Q: What does HSE06@PBE give for a (0001)-oriented beta-Ge3N4 surface (P63/m) (film 4.6 angstroms in thickness)?
A: The ionization energy is 6.9 eV.

Q: What does DFT-r2SCAN give for monoclinic Ti3TaAl8 (Cm) (remark: doubtful: it includes the strain energy of another functional's geometry)?
A: The formation energy is -0.4 eV/atom.

Task: estimate the DFT-r2SCAN result for a (11-20)-oriented hexagonal ScY2AlO6 surface (P-6m2) (film 3.5 angstroms in thickness).
Answer: ionization energy 6.1 eV

Task: estimate the PET-OMat-S (machine-learned potential) result for a Vac_As (q = 0) center (next to 1 Al and 3 Ga) in trigonal InGa2AlAs4 (P3m1) (32-atom host supercell, chemical potentials taken from the elemental phases).
Answer: formation energy 2.9 eV

Q: What does PBE+D3 give for monoclinic Bi2Sb2S3TeSe2 (Pm)?
A: The formation energy is -0.3 eV/atom.

Q: What does DFT-PBE give for a (10-10) film of PdTe2 (about 10 Å thick)?
A: The theoretical band gap is 0.0 eV.

Q: What does PW91 give for a sheet of HfSSe (P3m1) (4 layers) (remark: doubtful)?
A: The ionization energy is 5.7 eV.

Task: estimate the PBE+D3(BJ) result for alpha-TiNI.
Answer: formation energy -1.3 eV/atom

Q: What does DFT (LDA) give for a (11-20)-oriented WZ InAs surface (film 6.4 angstroms in thickness)?
A: The surface energy is 0.6 J/m2.
As measured, InAs (F-43m) has a surface energy of 0.43 J/m² (single crystal, (110) face, indentation).

Q: What does DFT-PBEsol give for the (001) surface of Hf2ZrCN2 (I4/mmm) (20.8 Å film) (remark: doubtful: it includes the strain energy of another functional's geometry)?
A: The surface energy is 1.5 J/m2.

Task: estimate the AM05 result for Co4GeSi3 (Amm2).
Answer: density of states within about 0.4 eV of the Fermi level 0.758 states/eV per atom, spin polarisation near the Fermi level -4.78 % and largest spin moment on one atom 0.355 μB

Task: estimate the DFT-PBE result for a Ge_N center in rhombohedral Ca2NCl (R-3m) (on 1 of 7 sublattice sites) (remark: doubtful: it includes the strain energy of another functional's geometry).
Answer: substitution energy 3.4 eV

Task: estimate the r²SCAN+D3(BJ) result for a sheet of SnSTe (P3m1) (1 layer).
Answer: density of states within about 0.2 eV of the Fermi level 0.298 states/eV per atom

Task: estimate the PBE+D3(BJ) result for monoclinic ordered Sn0.75Ge0.25S2 (P2/m).
Answer: volume 22 Å³/atom

Task: estimate the DFT (LDA) result for a (100)-oriented orthorhombic HfVO4 surface (Cmmm) (film 9.8 angstroms in thickness).
Answer: net magnetic moment 0.2 μB/atom

Q: What does PBE+D3(BJ) give for a Ge_i (q = 0) center in monoclinic In2GeSiO7 (Cm) (periodic cell with 33 atoms)?
A: The theoretical gap between filled and empty levels is 0.967 eV.